Calculated properties

Task: estimate the HSE06 result for Zr3Sc3Ru2Au4 (space group I4/mmm).
Answer: electronic DOS in a window of about ±0.4 eV centered on the Fermi energy 0.523 states/eV per atom

Task: estimate the HSE06 result for monoclinic Ba2CuAgCd2S5 (space group Cm).
Answer: calculated electronic band gap 2.0 eV

Task: estimate the r2SCAN result for cubic AuMgCuZn (space group F-43m) (keeping the AuAgCuZn lattice).
Answer: electronic DOS in a window of about ±0.2 eV centered on the Fermi energy 0.249 states/eV per atom, mean carrier speed at the Fermi energy 13.19 10⁵ m/s, polarization-averaged intraband plasma energy 8.794 eV and ρ × λ (directional average) 8.495 10⁻¹⁶ Ω m²

Q: What does MS0 give for InAl2GaP2Sb2 (space group Pm)?
A: The calculated electronic band gap is 0.6 eV.

Q: What does LDA give for β-Cr2N (space group P-31m)?
A: The electronic DOS in a window of about ±0.2 eV centered on the Fermi energy is 1.016 states/eV per atom.

Q: What does r2SCAN give for orthorhombic Hf3TiIn (space group Imm2) (+3% [100] uniaxial strain)?
A: The unit cell dimension a is 3.355 Å, the b-axis length is 4.015 Å, the unit-cell parameter c is 15.75 Å, the D_calc is 10.93 g cm⁻³, the mean NN distance is 2.990 Å and the distance from indium to the closest atom in its first coordination shell is 3.066 Å.

In experiments on Ge2N2O (phase not stated), the refractive index is 1.8 (film, GeO2 layer nitrided by long ammonia anneal).
Task: estimate the HSE06+BSE result for orthorhombic Ge2N2O (space group Cmc2_1) (-2% [010] uniaxial strain).
Answer: n(589 nm) with excitonic effects 2.112

Q: What does LAK give for tetragonal Pt2Pd3 (space group I4/mmm) (+1.5% biaxial strain parallel to (110))?
A: The electronic DOS in a window of about ±0.2 eV centered on the Fermi energy is 1.806 states/eV per atom.

Task: estimate the PBEsol result for rhombohedral Bi2CrAlO6 (space group R3).
Answer: electron effective mass m* 0.45 m_e

Q: What does r2SCAN+D3(BJ) give for monoclinic Ag2GaBSe2S2 (space group C2)?
A: The V/N is 20 Å^3/atom.

Task: estimate the r2SCAN result for tetragonal LuAg2In (space group I4/mmm).
Answer: calculated electronic band gap 0.0 eV

Task: estimate the WC result for orthorhombic WV2C3 (space group Amm2).
Answer: electronic DOS in a window of about ±0.2 eV centered on the Fermi energy 0.769 states/eV per atom, near-EF spin polarization -3.04 % and largest local magnetic moment (spin contribution) 0.294 Bohr magnetons